1. gaseous NiF(dmap), name: (1-dimethylamino-2-propoxo)fluoronickel: G0W0@ωB97X-D3(BJ)//ωB97X-D3(BJ) (remark: not checked against measurements) ionisation energy of occupied level 19, counted from the highest, degenerate levels grouped 13.6 eV, ionisation energy of occupied level 20, counted from the highest, degenerate levels grouped 13.6 eV, ionisation energy of occupied level 21, counted from the highest, degenerate levels grouped 13.7 eV, ionisation energy of occupied level 22, counted from the highest, degenerate levels grouped 13.9 eV, ionisation energy of occupied level 23, counted from the highest, degenerate levels grouped 14.0 eV, ionisation energy of occupied level 24, counted from the highest, degenerate levels grouped 14.0 eV
2. Ti2N [P42/mnm], Pd migration by the interstitial mechanism: r2SCAN (remark: not checked against measurements) migration energy along [001] 0.54 eV, 3D migration barrier 2.40 eV, highest saddle-point energy along the Pd diffusion path relative to bulk Pd 4.30 eV
3. wurtzite AlN, complex of Hf substituting for Al and the H interstitial, charge -1, spin 1/2, about C1 symmetry, nucleus: Hf with 1 H at 1.86 Å and 4 N at 2.03 to 2.15 Å, part of the defect and with the most spin: PBEsol on HSE06 geometries integrated spin magnetization in the atom's Voronoi volume 0.254 electrons
4. Al(N(CH3)2)3* → Al(N(CH3)2)2* + N(CH3)2* on Al-terminated NiAl(100): rev-vdW-DF2 (remark: this method missed its lab check) forward barrier Ea,fwd, referenced to the adsorbed reactant 0.66 eV, ETS relative to the gas-phase reactant -2.74 eV
5. additional O atom in a-Ta50Si20N30, mean over cells, without zero-point energy: r2SCAN (remark: not checked against measurements; a most stable site has a host atom moved to another place, and a lower one may have been missed; the glass itself settled at a site, which makes this unsure; a site's energy may be too low, if the glass itself settled; for H in metallic glasses such barriers are mostly above the measured ones; a learned potential made the glass) activation energy for diffusion 2.52 eV
6. mono-H-terminated Ge(100)-(2×1) (one H bonded to each dimer atom), etch step (*Ge)GeBr3 + Br(g) → *Ge• + GeBr4(g) (Br• breaking the last Ge-Ge back bond; once the site has reacted with 2 HBr), 1.28 nm² cell: RPBE//r2SCAN+rVV10 (remark: not checked against measurements; its electronic state is in doubt; without the halogen atom's spin-orbit coupling) ΔE from separated reactants to adsorbed products, prior to desorption -1.78 eV
7. Si–C bond cleavage in the SiC or SiCO cluster model Si(OH)3-CH2SiH3 by HF in aqueous solution, 3 further explicit waters, etchant at 1 mol/L, a second alternative to the lowest path found, direct path with no adduct: LC-ωPBE-D3(BJ)/SMD//B3LYP-D4 (remark: this method missed its lab check) activation free energy at 25 °C (largest rise from the reactants or any earlier minimum) 172.2 kJ mol⁻¹
8. GaP [F-43m], recoiling P atom, bonded to 4 Ga, 144-atom cell at 0 K, kicked about 3° off [100], 52° from pointing at a bonded neighbour, on a line that passes 1.8 Å from the Ga atom 4.2 Å ahead, one trajectory after a recoil of 13.1 eV: r2SCAN molecular dynamics recoil atom displacement after 40.29 fs 2.54 Å, recoil atom displacement after 57.7 fs 3.06 Å, recoil atom displacement after 89.01 fs 3.48 Å, recoil atom displacement after 130.75 fs 3.87 Å, recoil atom displacement after 193.36 fs 4.51 Å, recoil atom displacement after 292.49 fs 4.61 Å
9. gas-phase dissociation LaH(NMe2)2 → La(NMe2)2 + H: ωB97M-V//ωB97X-D3(BJ) (remark: not checked against measurements) bond dissociation energy (BDE) at 0 K 3.01 eV
10. an O vacancy near the interface of HfO2/SiO2 on Si(110), 0.2 Å into the amorphous SiO2 from interface 1, the upper (110) face of Si against SiO2, at a site bonded to 2 Si: HSE06 (remark: one site in one model; one charge is only metastable; not converged with the cell's size; this method missed its lab check) charge transition level above the Si VBM for -2 → -1, at the fixed geometry of the initial charge state 0.99 eV, E_relax after vertical transition (-2 → -1) 0.34 eV, ΔQ (-1/-2) 2.9 amu^½ Å
11. Mg-doped rocksalt ZnS with 8.33% of the cation sites substituted, stress-free, one quasi-random Zn44Mg4S48 cell: LDA (remark: not checked against measurements) lattice constant a 4.995 Å
12. amorphous In-Ga mixed oxide with a molar In-to-Ga ratio of 3:1, Ga atom (bonded to 4 O; 2.67 Å from the defect) at interstitial H (charge -1; as H on metal; nearest metals In at 1.9 Å, In at 2.0 Å, Ga at 2.7 Å, In at 3.2 Å and In at 3.2 Å): r2SCAN (remark: not checked against measurements; a learned potential made the glass; usually not the lowest form at this charge; includes a lasting rearrangement of the glass; without the cell's charged background, about 0.2 eV higher per unit of positive charge; with the core hole its sign may differ) Ga 1s BE shift (initial state only) vs. mean Ga BE of the defect-free film 0.16 eV, Ga 1s binding energy shift in the initial-state approximation, relative to the same atom without the defect 0.31 eV
13. uncovered InAs (110) crystal face, etch step Br2(g) → Br (on 1 As) + Br (on 1 In) (Br2 breaking its Br-Br bond), 1.57 nm² cell: r2SCAN+rVV10 (remark: the saddle may be that of another motion; charges from the smooth valence density) q_Bader(TS) summed over the atoms from the gas -0.52 e
14. amorphous multicomponent oxide with In, Ga and Zn cations in a mole ratio of 4:1:1, Ga atom (bonded to 4 O at 1.83 to 1.94 Å), defect-free, quenched sample 6: r2SCAN with semicore states (remark: such values missed their lab check; a learned potential made the glass; the sign means little, as η is near 1) NQCC C_Q for Ga-71 17.8 MHz
15. Zn_6/(2×1)-O/W(110) (θ_O = 0.5 ML, O at 3-fold hollow sites), lowest flat-lying form: r2SCAN+rVV10 (remark: the flat form isn't level) minimum Zn-Zn interatomic distance in the cluster 2.52 Å, nearest-neighbor distance to a surface O atom 2.21 Å, cluster net charge from Bader analysis 0.85 e, net spin magnetization of the cluster by Hirshfeld partitioning 0.0 Bohr magnetons, metal–support adhesion energy of the whole cluster, with the free cluster held in its adsorbed shape (positive if bound) 7.35 eV
16. aqueous [Cu(C6H5O3)(H2O)4]⁺ + e⁻ → [Cu(C6H5O3)(H2O)] + 3 H2O, ligand, in any protonation state: maltolate: ωB97M-V/C-PCM//B3LYP-D4 with no outer waters and a literature proton hydration energy (remark: the same calculation in ωB97M-V/SMD missed its lab check) standard electrode potential vs SHE 0.28 V